Computed values

PBE predicts that MgZn2S2Se (space group P3m1) has a unit cell dimension a of 3.975 Å, a c-axis lattice parameter of 9.758 Å, a ρ_calc of 3.708 g/cm^3, an average nearest-neighbor distance ⟨d_NN⟩ of 2.389 Å, a min. Se–1NN distance of 2.461 Å and a maximum distance from Se to its first-shell neighbors of 2.600 Å.

r2SCAN predicts that the potassium sodium chromium chloride K3NaCrCl6 (space group R-3m) (at 2 GPa) has a density of states within about 0.4 eV of the Fermi energy of 0.231 states/eV per atom, a spin polarization P close to the Fermi level of 100 % and a largest single-site spin moment (m_max) of 3.764 μ_B.

PBEsol gives the scandium aluminum bismuth oxide Sc2AlBiO6 (space group R3) (+2% biaxial strain in the (0001) plane) a V/N of 11.7 Å^3/atom.

r2SCAN predicts that wurtzite aluminium phosphide (space group P63mc) has a bulk modulus K of 90 GPa. As measured, AlP (F-43m) has a bulk modulus of 95 GPa.